We ran HSE06 on near-interface Ge dangling bond (back bonds: 2 Ge, 1 O) in Al2O3 on Ge(001) (depth 0.2 Å in the Ge, lower (001) face against Al2O3, interface 2) (remark: one site in one model; a metastable level; this method failed its lab check on Si and SiC) and found that its transition level above valence band of Ge (+1/0) is 0.36 eV, its transition level below conduction band of Ge (+1/0) is 0.31 eV, its transition level above valence band of amorphous Al2O3 (+1/0) is 2.61 eV, its transition level below conduction band of amorphous Al2O3 (+1/0) is 2.83 eV, its transition level above valence band of Ge (0/-1) is 0.15 eV and its transition level below conduction band of Ge (0/-1) is 0.51 eV.
We ran RPBE on a cluster of 4 rhodium atoms on the ruthenium (0001) surface with a quarter monolayer of oxygen ordered (2×2) in hcp hollow sites (not reacted with the substrate) (remark: the same calculation in r2SCAN+rVV10 missed its lab check; a larger cell may hold a lower, longer shape; rests on an intact structure that is metastable against reacting with the surface) and found that its energy of the heaped or upright form less the flat-lying form is 0.46 eV.
We ran r2SCAN on fluorine hopping between interstitial positions in cubic AlNi [Pm-3m, No. 221] (rate-limiting transition state for 3D diffusion, F with 3 Al and 2 Ni neighbors) and found that its vibrational energy ħω of F in the fixed host (lower of two modes across the path) is 48 meV and its vibrational energy ħω of F in the fixed host (higher of two modes across the path) is 55 meV.
We ran vdW-DF2 on bis(hexafluoroacetylacetonato)copper adsorbed on bare Cu(111) (adsorbed as the whole molecule, 0.67 per square nanometre) (remark: partly dissociated, with a bond stretched by over 18%) and found that its shortest bond from adsorbate Cu to surface Cu is 2.53 Å.
When the reaction Mo(NMe2)4 → Mo(NMe2)3* + NMe2* (Mo(NMe2)4 = tetrakis(dimethylamido)molybdenum) at a full inhibitor layer of acetylacetone (enol) (bound by Hacac → C5H7O2* + ½ H2; 2.7 per nm²) on clean (110) surface of tungsten (1.48 nm² supercell) is calculated with optB88-vdW//r²SCAN+rVV10 (remark: not checked against measurements; a structure isn't fully relaxed; from a constrained structure, not a true saddle; its electronic state is in doubt; the inhibitors move aside, over an unknown barrier), the transition-state energy (relative to the separated reactants) is 4.86 eV, the activation barrier (from the adsorbed state) is 5.75 eV and the shift of the transition-state energy by the inhibitor (inhibited less uninhibited surface, each at its best site) is 9.03 eV.
When the etch step (*O)3SiF + FNO(g) → (*O)2SiF2 + *ONO (FNO breaking the Si-O back bond) on a-SiO2 (4.1 OH/nm²) (at the silicon atom that originally has one 1.58 Å Si-F bond and 1.60, 1.61 and 1.63 Å Si-O bonds, losing the 1.60 Å bond, 1.45 nm² per cell) is calculated with HSE06-D3(BJ)//r²SCAN+rVV10 (remark: r2SCAN+rVV10 missed its lab check on barriers; a lower path may exist; one patch of a glass that a learned potential made; one site of one small amorphous model; the reference surface relaxed to a lower form; the surface is metastable, as it has a lower form), the activation barrier (from the adsorbed state) is 0.60 eV, the transition-state energy (relative to the separated reactants) is 0.23 eV, the reverse barrier is 0.09 eV and the overall barrier (largest rise from any state to a later one) is 0.60 eV.
We ran ωB97M-V/SMD//B3LYP-D4 on the aqueous cleavage of the Si-N bond of Si(NH2)3-NHSiH3 (a cluster model of silicon nitride) by HF with H3PO4 (3 further explicit waters, etchant at 1 mol/L, its parts already together, associative path) (remark: this method missed its lab check) and found that its Gibbs energy of the fifth transition state relative to the separated reactants (H transfer, 25 °C) is -111.6 kJ/mol, its Gibbs energy of the fifth intermediate relative to the separated reactants (adduct, 25 °C) is -121.0 kJ/mol, its Gibbs energy of the sixth transition state relative to the separated reactants (Si-N breaks, 25 °C) is -78.4 kJ/mol and its Gibbs energy of the product complex relative to the separated reactants (25 °C) is -127.5 kJ/mol.
We ran PBEsol on wurtzite Al0.75Sc0.25N with Mg on 4.17% of the cation sites and Zr on 4.17% of the cation sites (stress-free, one quasi-random Al32Sc12Zr2Mg2N48 cell, single domain) (remark: not checked against measurements) and found that its elastic constant C11 is 294 GPa, its elastic constant C12 is 144 GPa, its elastic constant C13 is 129 GPa, its elastic constant C33 is 199 GPa and its elastic constant C44 is 94 GPa.
We ran PBE0-D3(BJ)/SMD//B3LYP-D4 on HF-mediated Si–N bond breaking with H3O⁺ participation in the Si(NHSiH3)2(NH2)-NH2 cluster model of SiN_x in aqueous media (3 extra explicit H2O, [preassociated etchant] = 1 M, associative mechanism) (remark: this method missed its lab check; no saddle was found, so a constrained structure stands in for it) and found that its Gibbs energy of the third transition state relative to the separated reactants (Si-N breaks, 25 °C) is -55.0 kJ/mol.
When [Sc(OH)2(H2O)4]⁺(aq) (octahedrally coordinated, singlet spin state) is calculated with ωB97M-V/SMD//B3LYP-D4 with no outer waters (remark: a structure keeps a stray imaginary mode), the HOMO energy is -10.821 eV, the LUMO energy (may be a diffuse state) is 0.412 eV, the continuum solvation energy is -425.8 kJ/mol and the dipole moment (about the center of mass) is 16.41 D.
When an arsenic–vacancy defect pair (As(Si)–V(C)) in 4H-SiC [P63mc, No. 186] (Si_h–C_k site pair, total magnetization 1 μ_B (q = 0) and 0 μ_B (q = -1)) is calculated with HSE06, the mass-weighted displacement ΔQ between the charge states (0/-1) is 2.31 amu^½ Å and the largest displacement of an atom between the charge states (0/-1) is 0.30 Å.
When a gallium dangling bond back-bonded to three nitrogen atoms near the interface of SiO2 on polar GaN faces (0.7 Å into the GaN from interface 1, the Ga face, (0001), of GaN against SiO2, total charge 0, reaction: Ga• + H2 → Ga-H + H) is calculated with RPBE + transition-state theory with a kT/h prefactor (remark: one path at one site in one model; the released atom ends up bonded, not free; not checked against measurements), the log10 of the zero-point-corrected forward rate per second (at 125 °C) is 2.8 and the log10 of the zero-point-corrected forward rate per second (at 400 °C) is 7.2.
We ran HISS on a molecule of O2 occupying an interstice of the amorphous Ga2O3 network (remark: a learned potential made the glass; not checked against measurements, and a related check on crystals missed) and found that its standard deviation over sites beside voids of the effective correlation energy U is 0.62 eV.
When the reaction GaCl3 → GaCl2* + Cl* at a full inhibitor layer of aniline (bound by aniline → C6H6N* + ½ H2; 2.6 per nm²) on clean (110) surface of molybdenum (1.54 nm² supercell) is calculated with rev-vdW-DF2//r²SCAN+rVV10 (remark: not checked against measurements; the inhibitors move aside, over an unknown barrier), the reaction energy (from the separated reactants to the adsorbed products) is -0.96 eV.
We ran r²SCAN on r²SCAN+rVV10 geometries on an O atom (bonded to C, and to Al and Ru of the surface) of intact adsorbed HCOOH on bare (110) face of RuAl (adsorption density 1.00 nm⁻²) (remark: at best metastable, as a reacted form is lower) and found that its Bader charge of O (ground state) is -1.29 e, its Bader charge of O (with the core hole, counting its charge) is -0.82 e and its adsorbate's gain of Bader electrons with the core hole (which overstates the charge transfer) is 0.61.
We ran RPBE ΔSCF on r²SCAN+rVV10 geometries on a C atom (bonded to 3 F and C) of intact adsorbed CF3COOH on clean NiSi(010) (Pnma setting, b the shortest axis) (adsorption density 0.89 nm⁻²) (remark: not checked against measurements; the thin slab distorts; the surface is metastable, as it has a lower form; at best metastable, as a reacted form is lower) and found that its core-level C 1s binding-energy shift (relative to C bonded to 3 F and C in gaseous CF3COOH, after adding the adsorbate-free surface's work function) is -2.69 eV.